DFT results

gaseous CH2⁺, doublet, cation of: methylene; ωB97X-D3(BJ); zero-point energy: 0.446 eV
H-terminated Si(100)-(2×1), one H per surface dimer atom, reaction Si-H* + Ru(C6H6)(chd) → Si-Ru(C6H6)(chd·H)* (Ru(C6H6)(chd) = (benzene)(1,3-cyclohexadiene)ruthenium), 1.18 nm² supercell; optB88-vdW//r²SCAN+rVV10 (remark: not checked against measurements); reaction energy (from the separated reactants to the adsorbed products): -0.75 eV